1. Ta(CH3O)3 adsorbed on O-precovered (10.8 nm⁻²) Al-terminated Al3Ta(110), cell cross-section 1.4 nm^2: rev-vdW-DF2 (remark: the surface itself rearranges; the layer rearranges into a lower form than its reference) shortest adsorbate-to-substrate Ta–Al bond distance 2.78 Å, nearest-neighbour distance from adsorbate Ta to surface Ta 2.79 Å, shortest adsorbate-to-substrate O–Al bond distance 1.86 Å, d_max(Ta-O) within the adsorbate 2.11 Å, d_max(C-O) within the adsorbate 1.44 Å